the reactant complex of the gas-phase oxidative addition CoCp(CO) + CH3OH → CoH(CH3O)Cp(CO), triplet; ωB97X-D3(BJ); O-H bond length (bond that breaks during the reaction) 0.96 angstrom; MBO(O–H) for the bond broken during the reaction 0.95; Co–O separation for the bond created by the reaction 2.22 angstrom; MBO(Co–O) for the bond formed during the reaction 0.20; Co–H separation for the bond created by the reaction 2.61 angstrom; MBO(Co–H) for the bond formed during the reaction 0.00
melt-quenched amorphous InGaZnO4 (quench rate 270 K/ps), In atom (bonded to 5 O; to 6 O without the defect; 3.68 Å from the defect) at an O vacancy holding one H (charge -1; as H on metal; the missing O was bonded to 2 In and 2 Zn; nearest metals Zn at 1.9 Å, In at 2.0 Å, In at 2.5 Å, Zn at 2.8 Å and In at 3.5 Å); LAK on r2SCAN geometries (remark: such values missed their lab check, which had only other elements; a learned potential made the glass; metals trap two of the electrons, and in HSE06 such forms are almost never as stable as charge +1; includes a lasting rearrangement of the glass; the sign means little, as η is near 1); nuclear quadrupole interaction constant C_Q(¹¹⁵In) 202 MHz
electron-attachment-induced cleavage of vapor-phase SnF3Cl into neutral SnF3 and the atomic chlorine anion; r2SCAN-D4//ωB97X-D3(BJ) (remark: not checked against measurements); reaction threshold energy from thermochemistry at 0 K -0.09 eV
α-cristobalite SiO2(101) with 4.9 Q³ silanols/nm², O atom (in C4H11HfO3; bonded to H and Hf; accepting an H bond from O) of the adsorbed product of the step O-Hf(OEt)3* + H2O → O-Hf(OH)(OEt)2* + EtOH (earlier: Hf(OEt)4 monomer binds at O-H and loses OEt as EtOH), surface coverage 0.61 nm⁻²; PBEsol ΔSCF on r2SCAN+rVV10 geometries (remark: its lab check passed, but had no case like this; the product may have lower forms); O 1s binding energy (referenced to the vacuum level of the adsorbate-free surface, calibrated to one measured line) 537.65 eV; O 1s binding energy shift relative to the substrate peak -0.29 eV
ordered Ga0.125Al0.875N [Cm, monoclinic], O replacing N, ordered alloy, Wyckoff position 4b coordinated by 3 Al and 1 Ga atoms at 1.90 Å on average, in the growth limit that minimizes the defect formation energy, with O and N chemical potentials of -4.21 and -1.3 eV referenced to the pure elements; r2SCAN with HSE06 band edges (remark: not checked against measurements); formation energy (charge -2, Fermi level at VBM) 13.16 eV
the reaction SiBrCl3* → SiCl3* + Br* on Si-terminated NbSi2(10-12); rev-vdW-DF2 (remark: this method missed its lab check); activation barrier relative to the adsorbed reactant 0.34 eV; transition-state energy relative to the gas-phase reactant -0.10 eV
conversion of Al(CH3)* + H* to Al* + CH4* over the cobalt (0001) surface; optB88-vdW//rev-vdW-DF2 (remark: the same calculation in rev-vdW-DF2 missed its lab check); transition-state energy relative to the separately adsorbed reactants 1.97 eV
gas-phase dissociation Ni(MeCp) → Ni + MeCp; r2SCAN-D4//ωB97X-D3(BJ) (remark: not checked against measurements; an electronic state is unsure); ΔE_diss(0 K) 2.62 eV
reactant complex of the gas-phase protolysis Al(CH3CH(CH3)O)(CH3)2 + HCl → Al(CH3)2Cl + CH3CH(CH3)OH, total electron spin 0; ωB97M-V//ωB97X-D3(BJ) (remark: not checked against measurements); enthalpy relative to the separated reactants at 298 K -32.0 kJ/mol
gaseous LaCl2(OMe), name: dichloro(methoxo)lanthanum; ωB97M-V//ωB97X-D3(BJ) (remark: not checked against measurements); vertical ionisation energy (VIE) 10.24 eV; adiabatic ionization energy 9.39 eV; VEA 0.83 eV; adiabatic electron affinity (AEA) 0.92 eV; anion VDE 1.06 eV
baddeleyite-type hafnia, Mg replacing Hf, each chemical potential set to the energy per atom of the pure element; rev-vdW-DF2 with HSE06 band edges (remark: not checked against measurements); formation energy with the Fermi level at midgap 3.95 eV; q minimizing the formation energy E_f(q) at EF = Eg/2 above the VBM -2 e
otherwise clean Si0.5Ge0.5(001)-(2×1) coherently strained to Si (−2.0% strain), reaction PH* → P* + H* (decomposition of an adsorbed fragment; the group's H moves to a surface Ge atom that is bonded to its site) bridging neighbouring atoms of two dimers in one row (Si and Si), surface supercell of 2.36 nm²; r2SCAN+rVV10 (remark: one random arrangement of the alloy; the reference surface relaxed to a lower form); d_H-Ge (new bond, final state) 1.53 angstrom
the gas-phase dissociative electron attachment e⁻ + MnBr(CO)3 → Mn(CO)3 + Br⁻; r2SCAN-D4//ωB97X-D3(BJ) (remark: not checked against measurements; the double hybrid and the other functionals disagree); reaction threshold energy from thermochemistry at 0 K 0.47 eV
reaction Ta(CH3NCH2)(N(CH3)2)4* → Ta(N(CH3)2)4* + CH3NCH2* on Al-terminated Al3Ta(110); r2SCAN+rVV10//rev-vdW-DF2 (remark: this method puts whole depositions too far uphill); ΔE_rxn (species adsorbed separately) -0.99 eV
Σ7 (321)[-111] symmetric tilt grain boundary in diamond-cubic Si; HSE06 (remark: from thin grains and few k-points, so it can be tenths of an eV off); calculated gap energy Eg 1.38 eV; highest occupied level relative to the bulk VBM -0.02 eV; lowest unoccupied state relative to the bulk CB minimum 0.22 eV
gas-phase dissociative ionization e⁻ + GeMeF → GeMe + F⁺ + 2 e⁻; B2GP-PLYP-D3(BJ)//ωB97X-D3(BJ) (remark: not checked against measurements); reaction threshold energy from thermochemistry at 0 K 22.80 eV
Al2O3(0001) (α phase, clean surface), ordered monolayer of the sulfonic acid C4H10O3S (R-SO3H → RSO3* + H*, R = butyl, H* on a surface anion); r2SCAN+rVV10 on rev-vdW-DF2 geometries (remark: not checked against measurements; a small difference, which magnifies errors); ΔE per added molecule (2.56 → 3.41 molecules/nm², ΔE < 0 favorable) -3.1 eV; ΔE per added molecule (3.41 → 5.11 molecules/nm², ΔE < 0 favorable) -2.0 eV
Al(CH3)/RhAl(110), Al/Rh-terminated surface, A = 1.01 nm²; optB88-vdW//rev-vdW-DF2 (remark: not checked against measurements; at best metastable in rev-vdW-DF2; a forced packing, past saturation); mean energy of formation per adsorbate from Al(s), CH4(g) and H2(g) at 10.9 per nm² 0.01 eV; mean energy of formation per adsorbate from Al(s), CH4(g) and H2(g) at 11.9 per nm² 0.37 eV
elementary step COOH* + * → CO* + OH* on Ru(10-11); r2SCAN+rVV10//rev-vdW-DF2 (remark: the same calculation in rev-vdW-DF2 missed its lab check); activation barrier relative to the adsorbed reactant 0.59 eV
one gold atom on an unsupported 1H-WSe2 monolayer with two neighbouring selenium vacancies on the upper side; rev-vdW-DF2 on r2SCAN+rVV10 geometries (remark: not checked against measurements); through-sheet diffusion barrier from above, starting at the landing site 4.45 eV; energy barrier for penetration through the sheet from below, measured from the landing site 2.35 eV
Ag [Fm-3m], Mo on Ag's site; PBEsol (remark: this method missed its lab check); elastic dipole P, with Pij = P δij (positive for expansion of the host) 0.2 eV
CuSr [P6_3/mmc, hexagonal], r²SCAN geometry; r2SCAN with spin–orbit coupling (remark: without dispersion, so weakly bound layers or chains may lie too far apart); G/A (ballistic) across (0001) 0.336 ×10¹⁵ S/m²; G/A (ballistic) across (10-10) 0.365 ×10¹⁵ S/m²; G/A (ballistic) across (11-20) 0.363 ×10¹⁵ S/m²; G/A (ballistic) across (10-11) 0.372 ×10¹⁵ S/m²
ZrO2 (polar orthorhombic, No. 29) doped with Al and Ta on 3.12% and 3.12% of the cation sites respectively, fully relaxed, one Zr30AlTaO64 SQS, uniform shift-across (SA) switching path through Pbcm, O passing through the cation planes; HSE06 on r2SCAN+rVV10 geometries; calculated bandgap energy (at the transition state) 5.19 eV
ScCl3* → ScCl2* + Cl* on Al-precovered Al/Sc-terminated Al3Sc(111) (16.4 Al/nm²), A = 1.16 nm²; r2SCAN+rVV10//rev-vdW-DF2 (remark: the same calculation in rev-vdW-DF2 missed its lab check on clean surfaces' barriers; the barrier may be too high, as the path starts above the reactants' lowest state; the surface itself rearranges; the layer rearranges into a lower form than its reference); transition-state energy relative to the gas-phase reactant -1.70 eV; ΔEa,app (covered − clean), with gas-phase reference states 0.69 eV